Simulation summary

Formula	System	Method	Remark	Result
amorphous SiO$_2$ with 4.1 OH/nm²	reaction O-SiCl3* + H2O → O-SiCl2(OH)* + HCl (co-reactant's ligand exchange; following O-H* + SiCl4 → O-SiCl3* + HCl; the grafted Si is bonded to one O of the surface), lateral cell area of 1.45 nm²	transition-state theory on ωB97M-V//r2SCAN+rVV10	r2SCAN+rVV10 missed its lab check on barriers; a higher saddle may lie on the way; one patch of a glass that a learned potential made	log10 of the rate of crossing the barrier in s⁻¹ (from the gas at 1 Torr, per free site, 100 °C) -3.6; log10 of the rate of crossing the barrier in s⁻¹ (from the gas at 1 Torr, per free site, 200 °C) -2.7; log10 of the rate of crossing the barrier in s⁻¹ (from the gas at 1 Torr, per free site, 300 °C) -2.1; log10 of the rate of crossing the barrier in s⁻¹ (from the gas at 1 Torr, per free site, 400 °C) -1.7; log10 of the rate constant of crossing the barrier in s⁻¹ (from the adsorbed state, 100 °C) 0.0; log10 of the rate constant of crossing the barrier in s⁻¹ (from the adsorbed state, 200 °C) 2.1
hydrogen-passivated silicon (001) 2×1 surface having SB steps with rebonded edge atoms	reaction GeH4(g) + H* → GeH3* + H2(g) (exchange with a surface group; the molecule's Ge atom gives one of its own H atoms to the leaving group, and takes the surface's) at a surface Si atom that is rebonded to a step, lateral cell area of 4.73 nm²	transition-state theory on ωB97M-V//r2SCAN+rVV10	not checked against measurements	log10 of the rate of crossing the barrier in s⁻¹ (from the gas at 1 Torr, per free site, 400 °C) -9.4; log10 of the rate of crossing the barrier in s⁻¹ (from the gas at 1 Torr, per free site, 600 °C) -6.0; log10 of the rate of crossing the barrier in s⁻¹ (from the gas at 1 Torr, per free site, 800 °C) -3.8; log10 of the rate of crossing the barrier in s⁻¹ (from the gas at 1 Torr, per free site, 1000 °C) -2.3; log10 of the rate constant of crossing the barrier in s⁻¹ (from the adsorbed state, 400 °C) -2.4; log10 of the rate constant of crossing the barrier in s⁻¹ (from the adsorbed state, 600 °C) 1.2
H-terminated Ge(100)-(2×1) (one H per dimer atom)	etch step (*Ge)2(*GeH)GeF + H2O(g) → (*Ge)2GeF(OH) + *GeH2 (H2O breaking the Ge-Ge dimer bond), 1.28 nm² slab model	transition-state theory on HSE06-D3(BJ)//r2SCAN+rVV10	r2SCAN+rVV10 missed its lab check on barriers	log10 of the rate of crossing the barrier in s⁻¹ (from the gas at 1 Torr, per free site, 25 °C) -11.5; log10 of the rate of crossing the barrier in s⁻¹ (from the gas at 1 Torr, per free site, 250 °C) -5.5; log10 of the rate of crossing the barrier in s⁻¹ (from the gas at 1 Torr, per free site, 600 °C) -2.2; log10 of the rate constant of crossing the barrier in s⁻¹ (from the adsorbed state, 25 °C) -6.7; log10 of the rate constant of crossing the barrier in s⁻¹ (from the adsorbed state, 250 °C) 1.1; log10 of the rate constant of crossing the barrier in s⁻¹ (from the adsorbed state, 600 °C) 5.2
Si$_{0.5}$Ge$_{0.5}$(100)-2×1 capped with one H per dimer atom	etch step (*Ge)2GeF2 + HF(g) → (*Ge)GeF3 + *GeH (HF breaking the Ge-Ge back bond; once the site has reacted with 1 HF), A = 1.22 nm² per surface cell	transition-state theory on rev-vdW-DF2//r2SCAN+rVV10	r2SCAN+rVV10 missed its lab check on barriers; one random arrangement of the alloy	log10 of the rate of crossing the barrier in s⁻¹ (from the gas at 1 Torr, per free site, 25 °C) -18.5; log10 of the rate of crossing the barrier in s⁻¹ (from the gas at 1 Torr, per free site, 250 °C) -9.2; log10 of the rate of crossing the barrier in s⁻¹ (from the gas at 1 Torr, per free site, 600 °C) -4.2; log10 of the rate constant of crossing the barrier in s⁻¹ (from the adsorbed state, 25 °C) -15.0; log10 of the rate constant of crossing the barrier in s⁻¹ (from the adsorbed state, 250 °C) -3.2; log10 of the rate constant of crossing the barrier in s⁻¹ (from the adsorbed state, 600 °C) 3.2
4H-polytype SiC(000-1) otherwise covered by H	reaction SiCl4(g) → SiCl3* + Cl* (dissociative adsorption) at two neighbouring top atoms (bare C and bare C), lateral cell area of 0.98 nm²	transition-state theory on HSE06-D3(BJ)//r2SCAN+rVV10	r2SCAN+rVV10 missed its lab check on barriers; a spin crossing wasn't calculated	log10 of the rate of crossing the barrier in s⁻¹ (from the gas at 1 Torr, per free site, 1100 °C) 0.0; log10 of the rate of crossing the barrier in s⁻¹ (from the gas at 1 Torr, per free site, 1350 °C) 0.5; log10 of the rate of crossing the barrier in s⁻¹ (from the gas at 1 Torr, per free site, 1600 °C) 0.8; log10 of the rate constant of crossing the barrier in s⁻¹ (from the adsorbed state, 1100 °C) 8.4; log10 of the rate constant of crossing the barrier in s⁻¹ (from the adsorbed state, 1350 °C) 9.0; log10 of the rate constant of crossing the barrier in s⁻¹ (from the adsorbed state, 1600 °C) 9.5
pristine α-Al$_2$O$_3$(0001)	ligand transfer O* + COCl2 → O-COCl* + Cl*, which hands Cl to a top Al atom (originally bonded to 3 O), A = 1.37 nm² per surface cell	transition-state theory on RPBE//r2SCAN+rVV10	not checked against measurements; the barrier may be largely the molecule's release from another site	log10 of the rate of crossing the barrier in s⁻¹ (from the gas at 1 Torr, per free site, 150 °C) -7.1; log10 of the rate of crossing the barrier in s⁻¹ (from the gas at 1 Torr, per free site, 250 °C) -5.6; log10 of the rate of crossing the barrier in s⁻¹ (from the gas at 1 Torr, per free site, 350 °C) -4.5; log10 of the rate constant of crossing the barrier in s⁻¹ (from the adsorbed state, 150 °C) 2.5; log10 of the rate constant of crossing the barrier in s⁻¹ (from the adsorbed state, 250 °C) 4.5; log10 of the rate constant of crossing the barrier in s⁻¹ (from the adsorbed state, 350 °C) 5.8
pristine anatase TiO$_2$(101)	etch step CF4(g) → CF3 (on 1 O) + F (on 1 Ti) (CF4 breaking its C-F bond), A = 1.16 nm² per surface cell	transition-state theory on ωB97M-V//r2SCAN+rVV10	not checked against measurements	log10 of the rate of crossing the barrier in s⁻¹ (from the gas at 1 Torr, per free site, 25 °C) -37.9; log10 of the rate of crossing the barrier in s⁻¹ (from the gas at 1 Torr, per free site, 250 °C) -20.6; log10 of the rate of crossing the barrier in s⁻¹ (from the gas at 1 Torr, per free site, 600 °C) -11.2; log10 of the rate constant of crossing the barrier in s⁻¹ (from the adsorbed state, 25 °C) -32.0; log10 of the rate constant of crossing the barrier in s⁻¹ (from the adsorbed state, 250 °C) -13.0; log10 of the rate constant of crossing the barrier in s⁻¹ (from the adsorbed state, 600 °C) -2.8
amorphous InGaZnO$_4$ with 6.9 OH/nm²	reaction O-Si(SiCl3)Cl2* + H2O → O-Si(SiCl3)Cl(OH)* + HCl (co-reactant's ligand exchange; following O-H* + Si2Cl6 → O-Si(SiCl3)Cl2* + HCl; the grafted Si is bonded to one O of the surface; SiCl3 = trichlorosilyl), lateral cell area of 1.16 nm²	transition-state theory on RPBE//r2SCAN+rVV10	r2SCAN+rVV10 missed its lab check on barriers; one patch of a glass that a learned potential made	log10 of the rate of crossing the barrier in s⁻¹ (from the gas at 1 Torr, per free site, 100 °C) -8.1; log10 of the rate of crossing the barrier in s⁻¹ (from the gas at 1 Torr, per free site, 200 °C) -6.0; log10 of the rate of crossing the barrier in s⁻¹ (from the gas at 1 Torr, per free site, 300 °C) -4.6; log10 of the rate of crossing the barrier in s⁻¹ (from the gas at 1 Torr, per free site, 400 °C) -3.6
otherwise clean (001) surface of GaAs in the β2(2×4) structure	reaction H2(g) + CH3* → H* + CH4(g) (exchange with a surface group; the molecule's H atom bonds to the surface group's C atom, and the rest of the molecule stays on the surface) at a surface Ga atom at the trench's edge, with an H-terminated As neighbour, 2.55 nm² supercell	transition-state theory on r2SCAN+rVV10	not checked against measurements	log10 of the rate of crossing the barrier in s⁻¹ (from the gas at 1 Torr, per free site, 400 °C) -12.3; log10 of the rate of crossing the barrier in s⁻¹ (from the gas at 1 Torr, per free site, 550 °C) -9.3; log10 of the rate of crossing the barrier in s⁻¹ (from the gas at 1 Torr, per free site, 700 °C) -7.3